DFT results

clean Ru(0001), reaction SiH3* → SiH2* + H* (further dissociation; following SiH4 → SiH3* + H*; the grafted Si is bonded to three Ru of the surface), 1.01 nm² slab cell | r2SCAN+rVV10 (remark: other bonds change too) | Bader charge of the reacting Ru atom at the transition state: -0.01 e | Bader charge of the reacting Si atom at the transition state: 1.37 e | Bader charge of the reacting H atom at the transition state: -0.18 e